## F* + SiH4* → HF* + SiH3* on Si-terminated Mo5Si3(110)
harmonic transition-state theory on RPBE//rev-vdW-DF2 results
remark: only an estimate, as no saddle converged
log10(k_f/s⁻¹) at 200 °C, per site at unit coverages: -1.3
log10(k_f/s⁻¹) at 300 °C, per site at unit coverages: 1.3
log10(k_f/s⁻¹) at 400 °C, per site at unit coverages: 3.0
log10(k_rev/s⁻¹) at 300 °C, per site at unit coverages: 5.2

## (CH3)3CNH2(a) → CH3C(CH2)(CH3)NH2(a) + H(a) on Ru(0001) precovered with 1.3 2,4-dimethylpentadienyl/nm², 1.59 nm² cell, dmpd: 2,4-dimethylpentadienyl
harmonic transition-state theory on rev-vdW-DF2 results
remark: this method missed its lab check on clean surfaces' barriers; may be too fast, as any rise to the separated fragments isn't counted
log10 of the forward rate constant in s⁻¹ at 200 °C: 6.7
log10 of the forward rate constant in s⁻¹ at 300 °C: 7.7
log10 of the forward rate constant in s⁻¹ at 400 °C: 8.4

## SiH3SiH2SiH2–H bond-breaking step Si3H8* → SiH3SiH2SiH2* + H* on Si-terminated t-WSi2(112) with 4.8 CH3 nm⁻² preadsorbed, surface cell area 1.24 nm²
harmonic transition-state theory on r2SCAN+rVV10//rev-vdW-DF2 results
remark: the same calculation in rev-vdW-DF2 missed its lab check on clean surfaces' barriers
log10 of the forward rate constant in s⁻¹ at 200 °C: 3.3
log10 of the forward rate constant in s⁻¹ at 300 °C: 4.7
log10 of the forward rate constant in s⁻¹ at 400 °C: 5.7
log10(k_rev/s⁻¹) at 300 °C, per site at unit coverages: 5.1
log10 of the reactive sticking coefficient at 300 °C, neglecting site blocking by the layer: -9.3

## reaction Co(iPr-dad)2* → Co(CH3CH(CH3)NCHCNCH(CH3)CH3)(iPr-dad)* + H* on Co/Si-terminated CoSi(100) precovered with 14.1 Si per nm², 1.56 nm² cell, iPr-dad: 1,4-diisopropyl-1,4-diazabutadiene
harmonic transition-state theory on optB88-vdW//rev-vdW-DF2 results
remark: the same calculation in rev-vdW-DF2 missed its lab check on clean surfaces' barriers; the surface itself rearranges; may be too fast, as any rise to the separated fragments isn't counted
log10 of the forward rate constant in s⁻¹ at 200 °C: 3.7
log10 of the forward rate constant in s⁻¹ at 300 °C: 5.4
log10 of the forward rate constant in s⁻¹ at 400 °C: 6.7
log10 of the reactive sticking coefficient at 300 °C: 0.0

## the reaction HCO* → CH* + O* on Mo(110) precovered with 10.7 O per nm², 1.12 nm² cell
harmonic transition-state theory on rev-vdW-DF2 results
remark: this method missed its lab check on clean surfaces' barriers; the layer has a lower arrangement that the search missed
log10 of the forward rate constant in s⁻¹ at 200 °C: 6.7
log10 of the forward rate constant in s⁻¹ at 300 °C: 7.8
log10 of the forward rate constant in s⁻¹ at 400 °C: 8.5
log10(k_rev/s⁻¹) at 300 °C, per site at unit coverages: -4.3

## dissociation of adsorbed Al(CH3CH(CH2)CH3)2(Cp) into adsorbed Al(CH3CH(CH2)CH3)2 and adsorbed Cp on Al/Ru-terminated RuAl(110)
harmonic transition-state theory on optB88-vdW//rev-vdW-DF2 results
remark: the same calculation in rev-vdW-DF2 missed its lab check on barriers; an adsorbate's ring lies on the surface, and has nearly left its metal
log10 of the forward rate constant in s⁻¹ at 200 °C: 10.3
log10 of the forward rate constant in s⁻¹ at 300 °C: 11.0
log10 of the forward rate constant in s⁻¹ at 400 °C: 11.5

## Ti(CH3)Cl3* → TiCl3* + CH3* step on Si-terminated C54 TiSi2(111) at a N(CH3)2 pre-coverage of 3.7 nm⁻², surface cell area 1.36 nm²
harmonic transition-state theory on r2SCAN+rVV10//rev-vdW-DF2 results
remark: the same calculation in rev-vdW-DF2 missed its lab check on clean surfaces' barriers; the barrier may be far too high, as the path may not begin at the reactant's lowest pose; may be too fast, as any rise to the separated fragments isn't counted
log10 of the forward rate constant in s⁻¹ at 200 °C: 5.3
log10 of the forward rate constant in s⁻¹ at 300 °C: 6.5
log10 of the forward rate constant in s⁻¹ at 400 °C: 7.3

## scission of surface-bound CHCHCCC into surface-bound C2H2 and CCC on the Co/Si termination of CoSi2(110)
harmonic transition-state theory on rev-vdW-DF2 results
remark: this method missed its lab check on barriers; a much lower path may exist
log10 of the forward rate constant in s⁻¹ at 200 °C: -7.8
log10 of the forward rate constant in s⁻¹ at 300 °C: -4.1
log10 of the forward rate constant in s⁻¹ at 400 °C: -1.5
log10(k_rev/s⁻¹) at 300 °C, per site at unit coverages: 4.8